First-principles data

We ran r2SCAN+rVV10 on cubic Ar(110) on orthorhombic ZrO2(100), coincidence cell 4 and found that its ideal work of separation is 0.175 J m⁻², its shortest interfacial contact distance is 3.38 Å and its interface dipole (ID) is -0.327 eV.

We ran r2SCAN+rVV10 on Ga2GeSe [#122] and found that its shear modulus of elasticity is 36 GPa and its tensile modulus is 90 GPa.

When the Y8CN3 (10-17) surface [#166] is calculated with r2SCAN, the specific surface energy is 1.25 J m⁻².

When tetragonal Sn(101) on rhombohedral NaN3(01-12) is calculated with r2SCAN+rVV10, the shortest interfacial contact distance is 2.97 Å and the interface dipole (ID) is 0.455 eV.

When hexagonal MgB2(0001) on hexagonal LaZn5(0001) is calculated with r2SCAN+rVV10, the ideal work of separation is 4.00 J m⁻², the shortest interfacial contact distance is 2.37 Å and the Φ(MgB2) − Φ(LaZn5) is 2.18 eV.

We ran r2SCAN with HSE06 band edges on the BaGe6/Si(100) contact and found that its electron barrier height is 0.588 eV and its hole barrier height is 0.531 eV.

We ran r2SCAN+rVV10 with HSE06 band edges on the orthorhombic LaYO3(100)/tetragonal ZnSnAs2(110) interface and found that its band offset VBM(LaYO3) − VBM(ZnSnAs2) is -2.45 eV and its band offset CBM(LaYO3) − CBM(ZnSnAs2) is 3.26 eV.

When a film of rhombohedral Bi(0001) on cubic LaN(100) is calculated with r2SCAN+rVV10 with HSE06 band edges (remark: this method failed a lab check: a barrier's change between two metals on one substrate), the electron barrier height is -0.178 eV and the hole barrier height is 0.820 eV.

We ran r2SCAN with HSE06 band edges on W on amorphous Al2O3 (remark: a learned potential made the glass; doubtful) and found that its hole barrier height is 4.34 eV.

When F-43m CdS(100) on P63/mmc MoTe2(0001) is calculated with r2SCAN+rVV10, the ideal work of separation is 0.328 J m⁻², the shortest interfacial contact distance is 3.12 Å and the interface dipole (ID) is 0.454 eV.

When cubic SrO(100) on cubic La2Zr2O7(110) is calculated with r2SCAN+rVV10, the ideal work of separation is 1.16 J m⁻², the shortest interfacial contact distance is 2.10 Å and the interface dipole (ID) is -1.06 eV.

When tetragonal InGaAs2(112) [zincblende (110)] on hexagonal WSe2(0001) is calculated with r2SCAN+rVV10, the ideal work of separation is 0.260 J m⁻², the shortest interfacial contact distance is 3.45 Å and the interface dipole (ID) is 0.0405 eV.

When the Ni(001)/MgAl2O4(001) (spinel type) interface is calculated with r2SCAN+rVV10, the interfacial separation is 2.15 Å.

When I4/mcm Co2B(101) on F-43m CdS(110) is calculated with r2SCAN+rVV10 with HSE06 band edges (remark: this method failed a lab check: a barrier's change between two metals on one substrate), the electron barrier height is 0.189 eV and the hole barrier height is 1.92 eV.

When orthorhombic Y3TaO7(110) on cubic ZrO2(111) is calculated with r2SCAN+rVV10, the ideal work of separation is 2.88 J m⁻², the shortest interfacial contact distance is 2.06 Å and the interface dipole (ID) is -0.291 eV.

We ran r2SCAN+rVV10 on tetragonal In(110) on cubic YMg(100) and found that its ideal work of separation is 2.25 J m⁻², its shortest interfacial contact distance is 3.07 Å and its Φ(In) − Φ(YMg) is 1.06 eV.

We ran r2SCAN on the L21 Fe2TiGa (110) surface and found that its specific surface energy is 1.79 J m⁻².

When C2/m CuAl(11-2) on P63/mcm Y5Si3(10-10) is calculated with r2SCAN+rVV10, the ideal work of separation is 2.85 J m⁻², the shortest interfacial contact distance is 2.39 Å and the Φ(CuAl) − Φ(Y5Si3) is 1.39 eV.

When the cubic NaCl(100)/cubic ScF3(100) interface is calculated with r2SCAN+rVV10 with HSE06 band edges, the band offset VBM(NaCl) − VBM(ScF3) is 2.44 eV and the band offset CBM(NaCl) − CBM(ScF3) is 0.330 eV.

When the barium copper scandium oxide Ba2CuScO4 [#123] is calculated with r2SCAN, the heat of formation is -2.80 eV/atom.

We ran r2SCAN+rVV10 on orthorhombic HfGe2(010) on tetragonal Sr2TiO4(001) and found that its shortest interfacial contact distance is 2.03 Å and its interface dipole (ID) is 2.60 eV.

We ran r2SCAN+rVV10 with HSE06 band edges on the cubic BaZrO3(100)/cubic SrTiO3(100) interface and found that its band offset VBM(BaZrO3) − VBM(SrTiO3) is -0.401 eV and its band offset CBM(BaZrO3) − CBM(SrTiO3) is 0.943 eV.

When cubic Pd(111) on TiSi2(001) [Fddd] is calculated with r2SCAN+rVV10, the ideal work of separation is 4.99 J m⁻², the shortest interfacial contact distance is 2.44 Å and the Φ(Pd) − Φ(TiSi2) is 1.71 eV.

When a film of cubic Ir2P(100) on rhombohedral CaSnF6(11-20) is calculated with r2SCAN+rVV10 with HSE06 band edges (remark: this method failed a lab check: a barrier's change between two metals on one substrate), the electron barrier height is 1.34 eV and the hole barrier height is 6.63 eV.